Simulation summary

At the RPBE on r2SCAN geometries level, the recoil ejection of Cl from the surface of hydroxylated monoclinic HfO2(001), with 7.6 bridging OH per nm², then modified (OH replaced by Cl: 0.9 per nm²) (kick along the outward normal to the Cl atom, which has 2 Cl-Hf bonds to the surface and is outermost, 1.06 nm² cell at 0 K) (remark: not checked against measurements) shows a frozen-geometry removal energy E_rem of neutral Cl of 4.77 eV.